Calculated properties

Rb2Pt3S4(110) (space group Fmmm, #69), 5.5-Å-thick slab / HSE06 / IP 3.69 eV
zinc-blende ZnO, Pt(Zn), sublattice concentration 1/16 / r2SCAN / cell parameter a 4.579 Å / average nearest-neighbor distance at the 4-coordinate dopant site 2.171 Å / atomic volume change ΔΩ/Ω_0 1.757 %
ZrAu5Ag2 (space group I4/mmm, #139) / PBEsol / cell parameter a 4.212 Å / c lattice constant 15.66 Å / crystal density 15.44 g/cm3 / mean NN distance 2.858 Å / mean interatomic distance between zirconium and its 12 nearest neighbouring atoms 2.912 Å
CaTi2WO8(010) (space group C2/m, #12), 9.6-Å-thick slab / r2SCAN / CBM depth below vacuum 5.09 eV
NbRh2Al(110) (space group P4/mmm, #123), 4.1-Å-thick slab / TM / density of states N(E) averaged over approximately E_F ± 0.2 eV 0.978 states/eV per atom
FeCoNi3Pt3 (space group C2/m, #12) / r2SCAN / net magnetization 1.16 Bohr magnetons per atom
ordered CdSe0.5Te0.5 (space group Pmc21, #26), Sb(Se), sublattice concentration 1/8 / r²SCAN+D3(BJ)-ATM (remark: doubtful: it includes the strain energy of another functional's geometry) / substitution energy 2.28 eV
half-Heusler LuPtSb (space group F-43m) / PBEsol / formation enthalpy -1.18 eV per atom
PtNiPb2O6 (space group R3, #146), neutral Vac(Pb) (site 1 of 2), relative to the pure elements, supercell of 40 atoms / LDA (remark: not the ground state; doubtful: it includes the strain energy of another functional's geometry) / defect formation energy 3.44 eV
ZrMoSi(100) (space group Pnma, #62), 6.9-Å-thick slab / BLYP (remark: doubtful: it includes the strain energy of another functional's geometry) / surface formation energy 2.35 J m⁻²
SrBiVO5 (space group P-1, #2) / PBEsol / volume 15.6 Å^3/atom
Ba2LiAg3In4 (space group P-4m2, #115) / PBEsol / density of states N(E) averaged over approximately E_F ± 0.4 eV 0.658 states/eV per atom